Simulation summary

DD-PBE0 gives interstitial O<sub>2</sub> in low-density a-InGaZnO<sub>4</sub> (5.24 g/cm³) (void-adjacent site whose q = 0 configuration is triplet O<sub>2</sub> with neither O metal-bound) (remark: a learned potential made the glass; not checked against measurements, and a related check on crystals missed; one site in one model; includes a lasting rearrangement of the glass) a (0/2−) thermodynamic transition level below the conduction band edge of 0.86 eV, a (0/1−) thermodynamic transition level below the conduction band edge of 1.05 eV and a (1−/2−) thermodynamic transition level below the conduction band edge of 0.67 eV.